Calculated properties

r²SCAN predicts that ScPt2Sn2 (P2_1/m, monoclinic) has an electrons per atom (filled shells, Sn 5p) of 2.7 and a band centre from the Fermi level (filled shells, Sn 5p) of -3.69 eV.

r²SCAN predicts that SrNiZn2Ga (Imm2) has an absorption of a small sphere in water (400 to 700 nm) of 22 μm²/μm³ and an absorption of a small sphere in water (700 to 1350 nm) of 5.9 μm²/μm³.